Q: What does r2SCAN meta-GGA give for an O atom (bonded to 2 In and 1 Ga; 3.37 Å from the defect) at interstitial H (charge +1; as a hydroxyl; nearest metals In at 2.5 Å, Zn at 2.6 Å, In at 2.6 Å, Zn at 2.7 Å and Ga at 2.9 Å) in InGaZnO$_{4}$ (amorphous, low density, 5.53 g/cm³) (remark: not checked against measurements; a learned potential made the glass; includes a lasting rearrangement of the glass; without the cell's charged background, about 0.2 eV higher per unit of positive charge; with the core hole its sign may differ)?
A: The O 1s binding energy shift in the initial-state approximation, relative to the O mean in the pristine film is -0.25 eV and the O 1s binding energy shift in the initial-state approximation, relative to the same atom without the defect is -0.17 eV.